First-principles data

tetragonal SrCa₂LaRh (P4/mmm, No. 123); MS-B86bl; density of states N(E) averaged over approximately EF ± 0.2 eV: 0.823 states/eV per atom
C16 Zr2Ni (I4/mcm), +2.25% uniaxial strain along [110]; AM05; density of states N(E) averaged over approximately EF ± 0.2 eV: 1.055 states/eV per atom